Computed values

PBEsol predicts that RePt3O6 (space group Cmmm) has a lowest optical phonon frequency at Γ (imaginary shown as negative) of 111.9 1/cm. MACE-MPA-0 (machine-learned potential) gives LaCu2As2 (space group P-3m1, trigonal) a lowest optical phonon frequency at Γ (imaginary shown as negative) of 52.81 1/cm. EAM (force field) predicts that Cu3Mo13 (space group Amm2, orthorhombic) has a lowest optical phonon frequency at Γ (imaginary shown as negative) of 117.8 1/cm. r2SCAN gives MgCd4Se5 (space group I-4, tetragonal) a lowest optical phonon frequency at Γ (imaginary shown as negative) of 48.71 1/cm.